First-principles data

| Compound | Functional | −ΔE_rxn with solid Ni [eV per Ni atom] | First-stage gravimetric Ni uptake capacity [%] |
|---|---|---|---|
| Ruddlesden-Popper Al2La2SrO7 | r²SCAN | 0.00 | 0.0 |